PBEsol predicts that tetragonal LaPtAs in I41md, tetragonal ((110) in-plane biaxial strain of +3%, no out-of-plane cell relaxation) (remark: without LO-TO splitting) has a highest Γ-point phonon frequency of 206 1/cm.